DFT results

Formula; Symmetry; System; expt.; Method; Result
HfGeO4; Cmmm; +1.5% uniaxial strain along [010]; -; PBE; "length of lattice vector a 6.572 Å; unit-cell edge length b 6.800 Å; c 3.064 Å; density ρ 7.641 g/cm³; ⟨dNN⟩ 1.963 Å; smallest first-neighbour distance of germanium 1.920 Å"
Au2PTe3I2; Pm, monoclinic; (001) in-plane biaxial strain of +2%; -; PBE; "length of lattice vector a 4.675 Å; unit-cell edge length b 4.149 Å; c 12.84 Å; density ρ 7.080 g/cm³; ⟨dNN⟩ 2.823 Å; smallest first-neighbour distance of tellurium 2.548 Å"
lithium copper silver oxide (LiCuAg6O4); C2, monoclinic; (010) in-plane biaxial strain of -2%; -; PBE; "length of lattice vector a 8.376 Å; c 5.728 Å"
iron aluminum boride (Fe3Al2B); P4332, cubic; -; -; PBE; length of lattice vector a 6.438 Å
Ti-Ir-Co-Al compound Ti2IrCo2Al; Amm2, orthorhombic; -; -; PBEsol; "length of lattice vector a 3.860 Å; unit-cell edge length b 3.763 Å; c 10.84 Å; density ρ 9.130 g/cm³; ⟨dNN⟩ 2.522 Å; smallest first-neighbour distance of aluminum 2.585 Å"
BiSbTe3; -; atomically thin sheet; -; PBEsol; "length of lattice vector a 4.281 Å; unit-cell edge length b 7.433 Å; ⟨dNN⟩ 3.018 Å; thickness excluding van der Waals radii 7.459 Å"
cristobalite-type BPO4; I-4; -; a = 4.345, c = 6.641 Å (low-cristobalite type, 298 K, powder XRD), density 2.76 g/cm³ (high-cristobalite type, flotation); r²SCAN; "length of lattice vector a 4.352 Å; c 6.659 Å; density ρ 2.786 g/cm³; ⟨dNN⟩ 1.474 Å"
lanthanum palladium cobalt silicide (La2PdCoSi4); Amm2, orthorhombic; -; -; PBEsol; "length of lattice vector a 6.513 Å; unit-cell edge length b 3.928 Å; c 11.48 Å; density ρ 6.282 g/cm³; ⟨dNN⟩ 2.520 Å"